{"compound": "ordered Ga0.25Al0.75P0.5As0.5", "space_group": "P3m1, No. 156", "method": "HSE06", "lattice parameter along the a axis [Å]": 3.935, "unit-cell edge length c [Å]": 12.94, "mass density [g/cm³]": 3.469, "⟨dNN⟩ [Å]": 2.401, "minimum interatomic distance [Å]": 2.378}
{"compound": "ordered Cd0.2Hg0.4Zn0.4Se", "space_group": "Imm2, No. 44", "system": "(100) slab, 8.3 Å thick film", "method": "r2SCAN", "E_vac − E_CBM [eV]": 4.4}
{"compound": "Sn2Al3RuSc3", "space_group": "P-62m, No. 189", "system": "(10-10) slab, 6.0 Å thick film", "method": "PBEsol", "electron work function [eV]": 4.0}
{"compound": "NiDy2BaO5", "space_group": "Immm, No. 71", "system": "(100) slab, 5.6 Å thick film", "method": "PBEsol", "remark": "doubtful: the cells may be in different spin or electronic states, so their differences needn't come from the stated change", "electron work function [eV]": 2.8}
{"compound": "Sn2ZrSe6", "space_group": "P-3m1, No. 164", "system": "neutral antisite Sn on the Zr sublattice (Sn_Zr), relative to the pure elements, supercell of 36 atoms", "method": "LDA", "remark": "doubtful: it includes the strain energy of another functional's geometry", "energy of formation [eV]": 3.7}
{"compound": "PtNaCsAs2", "space_group": "Cmcm, No. 63", "system": "(100) slab, 10.2 Å thick film", "method": "PBEsol", "calculated Eg [eV]": 0.0}
{"compound": "VNbB", "space_group": "I4/mmm, No. 139", "system": "(001) slab, 6.5 Å thick film", "method": "HSE06", "calculated Eg [eV]": 0.0}
{"compound": "β1-Ni3Si", "method": "HISS", "mean density of states in a window of roughly ±0.4 eV centred on EF [states/eV per atom]": 0.395}
{"compound": "Co2VSi3", "space_group": "R3m, No. 160", "system": "(11-20) slab, 3.7 Å thick film", "method": "HSE06", "mean density of states in a window of roughly ±0.2 eV centred on EF [states/eV per atom]": 0.340}
{"compound": "PbBa4At4", "space_group": "C2/m, No. 12", "system": "(110) slab, 9.6 Å thick film", "method": "HSE06", "E_surf [J m-2]": 0.3}
{"compound": "Zn3PtY2", "space_group": "Pmm2, No. 25", "method": "r2SCAN", "lattice parameter along the a axis [Å]": 3.570, "unit-cell edge length b [Å]": 4.395, "unit-cell edge length c [Å]": 7.628}
{"compound": "RhIr3", "system": "(0001)-oriented slab, thickness ~11 Å, Cu replacing the outermost Ir atoms", "method": "PBEsol", "⟨dNN⟩ [Å]": 2.632, "thickness d from the bottommost to the topmost atom [Å]": 8.628, "minimum distance d_min from a substitution site to any atom in the rest of the slab [Å]": 2.619}